First-principles data

formula; symmetry; method; result
tetragonal CuAmOSe; P4/nmm, #129; DFT-r2SCAN; "PDOS(E_F) of copper 3d orbitals per eV per atom of Cu 0.25; PDOS(E_F) of americium 6d orbitals per eV per atom of Am 0.053; PDOS(E_F) of americium 5f orbitals per eV per atom of Am 0.97; PDOS(E_F) of oxygen 2p orbitals per eV per atom of O 0.13; PDOS(E_F) of selenium 4p orbitals per eV per atom of Se 0.38"
Ti4Co2AgIn4; P2/m; DFT-r2SCAN; bulk elastic modulus 105 GPa
Ba2Au3Al5; Ibam; DFT-r2SCAN; "stiffness coefficient c11 92.9 GPa; stiffness coefficient c12 58.6 GPa; stiffness coefficient c13 56.0 GPa; stiffness coefficient c22 90.5 GPa; stiffness coefficient c23 50.3 GPa; stiffness coefficient c33 95.8 GPa"
orthorhombic Sr₂La₂Cu₃FeO₁₀; Pbam, #55; r²SCAN+U; "stiffness coefficient c11 195 GPa; stiffness coefficient c12 118 GPa; stiffness coefficient c13 100 GPa; stiffness coefficient c22 197 GPa; stiffness coefficient c23 101 GPa; stiffness coefficient c33 298 GPa"